According to GGA-PBEsol, the (001) surface of AgAl (Fd-3m) (4.0 Å film) (remark: doubtful: the k-mesh, or the interpolation on it, may be too coarse) has an electronic density of states near the Fermi level (within about 0.2 eV) of 0.436 states/eV per atom. At the GGA-PBEsol level, the (11-20) surface of NiCo2Ge2 (P-6m2) (3.9 Å film) (remark: not the ground state) shows an electronic density of states near the Fermi level (within about 0.2 eV) of 1.016 states/eV per atom and a largest on-site spin moment of 0.969 μB.